First-principles data

At the r2SCAN level, orthorhombic Pb₂ZrTiO₆ (No. 25) (remark: doubtful: it includes the strain energy of another functional's geometry) shows an enthalpy of formation of -2.68 eV atom⁻¹.
According to r2SCAN, monoclinic Ge₂Sb₂Se₅ (No. 8) has an enthalpy of formation of -0.19 eV atom⁻¹.
At the rev-vdW-DF2 level, SnZn3S4 (Pm) shows an enthalpy of formation of -0.65 eV atom⁻¹.
At the RPBE level, hexagonal SiAl₂ (No. 180) shows an enthalpy of formation of 0.16 eV atom⁻¹.
At the MACE-MPA-0 (machine-learned potential) level, LiZnSn2 (P-3m1) shows an enthalpy of formation of -0.07 eV atom⁻¹.
According to LDA, trigonal Pb₄S₂SeTe (No. 156) has an enthalpy of formation of -0.32 eV atom⁻¹.
According to RPBE, tetragonal RuNiTi₂ (No. 123) has an enthalpy of formation of -0.53 eV atom⁻¹.
According to vdW-DF-cx, monoclinic TaNbO₅ (No. 11) has an enthalpy of formation of -2.90 eV atom⁻¹.
At the SCAN level, AlB2-type VB₂ (No. 191) (remark: doubtful: it includes the strain energy of another functional's geometry) shows an enthalpy of formation of -0.73 eV atom⁻¹. When it is measured, the formation enthalpy is -203.76 kJ/mol, or -0.70394 eV/atom (298 K).
At the r2SCAN level, monoclinic InGaAl₂P₄ (No. 8) shows an enthalpy of formation of -0.58 eV atom⁻¹.
According to PBEsol, rhombohedral HfVO₄ (No. 166) has an enthalpy of formation of -2.81 eV atom⁻¹.
At the PET-OMat-S (machine-learned potential) level, tetragonal VIr₂NiSi₄ (No. 123) shows an enthalpy of formation of -0.35 eV atom⁻¹.
At the PET-OMat-S (machine-learned potential) level, trigonal InGaAlN₃ (No. 156) shows an enthalpy of formation of -0.56 eV atom⁻¹.
At the PBEsol level, monoclinic GaAl₅P₆ (No. 6) shows an enthalpy of formation of -0.54 eV atom⁻¹.
According to rSCAN, monoclinic Sn₂SSeTe₂ (No. 12) (remark: doubtful: it includes the strain energy of another functional's geometry) has an enthalpy of formation of -0.25 eV atom⁻¹.
At the r2SCAN level, hexagonal HfFeB (No. 189) (remark: doubtful: it includes the strain energy of another functional's geometry) shows an enthalpy of formation of -0.47 eV atom⁻¹.
At the SevenNet-0 (machine-learned potential) level, Pt2GeSi (Pmc21) shows an enthalpy of formation of -0.58 eV atom⁻¹.
At the r2SCAN+D3(BJ) level, tetragonal K₂CdF₂Br₂ (No. 123) shows an enthalpy of formation of -2.28 eV atom⁻¹.
According to PET-OMat-S (machine-learned potential), monoclinic PbSi₃C₃Sn (No. 8) has an enthalpy of formation of 0.57 eV atom⁻¹.
At the MACE-MPA-0 (machine-learned potential) level, monoclinic SnPbSiO₆ (No. 3) shows an enthalpy of formation of -1.62 eV atom⁻¹.
According to LDA, Zn6SeSTe4 (P3) has an enthalpy of formation of -0.49 eV atom⁻¹.
At the optB88-vdW level, ZrPtS2Se2 (P3m1) (remark: doubtful: it includes the strain energy of another functional's geometry) shows an enthalpy of formation of -1.04 eV atom⁻¹.
According to SevenNet-0 (machine-learned potential), hexagonal B₂NP (No. 187) (remark: doubtful: it includes the strain energy of another functional's geometry) has an enthalpy of formation of 0.20 eV atom⁻¹.
At the LDA level, hexagonal InScS₃ (No. 194) shows an enthalpy of formation of -1.22 eV atom⁻¹.
According to PBE, monoclinic PtAl₃ (No. 12) (remark: doubtful: it includes the strain energy of another functional's geometry) has an enthalpy of formation of -0.48 eV atom⁻¹.
At the LDA level, tetragonal Cs₂SnBr₄Cl₂ (No. 139) shows an enthalpy of formation of -1.64 eV atom⁻¹.
According to PET-MAD-S 1.6 (machine-learned potential), Ga4PAs3 (Amm2) has an enthalpy of formation of -0.46 eV atom⁻¹.
According to LDA, hexagonal MoReSe₄ (No. 187) has an enthalpy of formation of -0.43 eV atom⁻¹.
At the PBE level, orthorhombic Sr₂ZrTiO₆ (No. 38) shows an enthalpy of formation of -3.18 eV atom⁻¹.
According to PBE, tetragonal ZrRuPtSi₂ (No. 119) has an enthalpy of formation of -0.86 eV atom⁻¹.
At the rVV10 level, tetragonal HgSn₂ZnO₄ (No. 129) shows an enthalpy of formation of -1.03 eV atom⁻¹.
At the PET-OMAD-S (machine-learned potential) level, tetragonal CGeSi₁₄ (No. 111) shows an enthalpy of formation of 0.06 eV atom⁻¹.